First-principles data

crystal  case  theory  result
transition state of the gas-phase ligand exchange MoO2(acac)2 + Al(CH3)2Cl → MoO2(acac)Cl + Al(acac)(CH3)2  singlet path; acac: acetylacetonate  ωB97X-D3(BJ)  Al-O distance (forming bond) 1.87 Å; Al-O Mayer bond order (forming bond) 1.18
the reactant complex of the gas-phase ligand exchange SiH3OCH3 + AlH3 → SiH4 + AlH2(CH3O)  singlet  ωB97X-D3(BJ)  Al-O distance (bond that the reaction forms) 1.96 Å; Al-O Mayer bond order (bond that the reaction forms) 0.44
product complex for the gas-phase ligand-exchange reaction SiH(OCH₃)₃ + AlH₃ → SiH₂(OCH₃)₂ + AlH₂(CH₃O)  singlet  ωB97X-D3(BJ)  Al-O distance (bond that the reaction forms) 1.80 Å; Al-O Mayer bond order (bond that the reaction forms) 0.72